At the PET-OMat-S (machine-learned potential) level, TlAlPAs (R3m) shows a shear modulus (Hill average) of 29.24 GPa, a Young's modulus (Hill average) of 74.69 GPa, an elastic constant C11 of 98.14 GPa, an elastic constant C12 of 35.04 GPa, an elastic constant C13 of 30.93 GPa and an elastic constant C33 of 113.7 GPa.